Calculated properties

Crystal & Space group & Case & Method & Remark & Result \\
\hline
monoclinic CrMo2C2 & C2/m & - & r2SCAN & - & lattice constant a 5.267 Å; lattice constant b 3.040 Å; lattice constant c 7.148 Å; density 8.019 g/cm³; mean distance to the nearest neighbour 2.092 Å; mean distance from Cr to its 6 nearest neighbours 2.118 Å \\
Ni3In & Pm-3m & Sc substituting for Ni, 1 in 24 & PET-OMat-S (machine-learned potential) & - & substitution energy -0.98 eV \\
triclinic ZnAs2F12 & P-1 & F-site Cl (site 6 of 6), on 1 of 36 sublattice sites & r2SCAN+D3(BJ) & - & calculated widest gap near the Fermi level 2.990 eV; calculated gap between filled and empty levels 2.990 eV \\
tetragonal NiAlNO & P4/nmm & (101) surface, 15.6 Å thick layer & HSE06 & - & work function 4.10 eV \\
orthorhombic ordered Cd0.25Zn0.75Se0.5Te0.5 & Amm2 & - & r2SCAN & - & calculated widest gap near the Fermi level 1.108 eV; calculated gap between filled and empty levels 1.108 eV \\
tetragonal Y5NiSe4 & I4/m & (110) surface, 12.6 Å thick layer & r2SCAN & - & work function 3.12 eV \\
trigonal Ni2AgAl3 & P3m1 & neutral Al monovacancy (site 2 of 3), supercell size: 24 atoms & r2SCAN & - & density of states within about 0.4 eV of the Fermi level 0.528 states/eV per atom \\
FeCoPtNi & I-4m2 & (100) surface, 3.7 Å film & r2SCAN & doubtful & spin polarisation near the Fermi level -74.24 % \\
rhombohedral Rh3Al4 & R-3m & (0001) surface, 13.4 Å thick layer & HSE06 & doubtful: it includes the strain energy of another functional's geometry & surface energy 1.59 J/m² \\
triclinic Y5SiSe5 & P-1 & neutral Y monovacancy (site 3 of 3), supercell size: 33 atoms & LDA & - & density of states within about 0.4 eV of the Fermi level 0.161 states/eV per atom \\
tetragonal MgAg2SiTe4 & I-42m & (100) surface, 6.3 Å thick layer & HSE06 & doubtful: the cells may differ in a second way, such as a distortion that only some of them made, so their differences needn't come from the stated change & surface energy 0.14 J/m² \\
orthorhombic Fe3Pt4Ni & Pmma & Fe-site Mn (site 2 of 3), on 1 of 12 sublattice sites & r2SCAN & doubtful: the cells may differ in a second way, such as a distortion that only some of them made, so their differences needn't come from the stated change & lattice constant a 8.722 Å; lattice constant b 5.499 Å; lattice constant c 4.597 Å; mean distance from the doped site to its 12 nearest neighbours 2.726 Å; change in volume per atom 0.511 % \\
orthorhombic Cs2Rh2NiS4 & Fmmm & (110) surface, 7.6 Å thick layer & r2SCAN & - & surface energy 0.86 J/m² \\
Heusler UNi2In & - & - & SevenNet-0 (machine-learned potential) & - & volume 17.0 Å³ per atom \\
Ag2Cr2SnS6 & C2/m & - & TASK & - & largest spin moment on one atom 3.307 μB \\
trigonal GaAl2P3 & P3m1 & neutral P monovacancy (next to 1 Al and 3 Ga), 24-atom supercell, referenced to the pure elements & LDA & doubtful & formation energy 3.36 eV \\